{"compound": "Hf2Ti4In3", "space_group": "C2/m", "method": "DFT-r2SCAN", "nearest neighbours (Ti–Ti) [Å]": 2.89, "nearest neighbours (Ti–In) [Å]": 2.93, "nearest neighbours (Hf–In) [Å]": 2.97}
{"compound": "Pd6Cu2Al", "space_group": "Fmmm", "method": "DFT-r2SCAN", "mean Bader charge (Pd) [e]": -0.41, "mean Bader charge (Cu) [e]": 0.23, "mean Bader charge (Al) [e]": 2.01}
{"compound": "Rb3AsO4 (rubidium arsenate)", "space_group": "Pnma, no. 62", "method": "DFT-r2SCAN", "energy of formation [eV per atom]": -1.86, "lab value": "Rb3AsO4 (phase not stated): formation enthalpy = -1669 kJ/mol, or -2.1623 eV/atom (single crystal, 298.15 K)"}
{"compound": "TiRhIr6", "space_group": "Fm-3m, no. 225", "method": "DFT-r2SCAN", "colour CIELAB (L*)": 88, "colour CIELAB (a*)": -3, "colour CIELAB (b*)": 4, "colour CIELAB (C*)": 5}